Computed values

- oxygen-vacancy–nitrogen complex near the interface of an amorphous HfO$_{2}$ film on amorphous SiO$_{2}$, at a depth of 2.0 Å in amorphous HfO$_{2}$ from interface 1: HSE06 hybrid DFT (remark: one site in one model; shallow levels aren't counted; the passivant doesn't stay bonded at the defect; the defect moves or rebonds away from this site; a nearby site is lower; a lower state of another sort isn't counted; includes a wider rearrangement of the stack; a more oxidized form may be more stable) stable defect charge at E$_{F}$ − E$_{V}$ = 0, with E$_{V}$ that of a-HfO$_{2}$ 5 e, stable charge state with the Fermi level at the conduction band minimum of a-HfO$_{2}$ -1 e
- oxygen interstitial close to the amorphous HfO$_{2}$/amorphous Al$_{2}$O$_{3}$ interface, amorphous Al$_{2}$O$_{3}$ layer, 0.9 Å away from interface 2, bonded to 2 oxygen when the charge is +2, and to 2 aluminum and 2 hafnium when it is -2: HSE06 hybrid DFT (remark: one site in one model; shallow levels aren't counted; the defect moves or rebonds away from this site; its depth differs with its charge) stable defect charge at E$_{F}$ − E$_{V}$ = 0, with E$_{V}$ that of a-HfO$_{2}$ 2 e, stable charge state with the Fermi level at the conduction band minimum of a-HfO$_{2}$ -2 e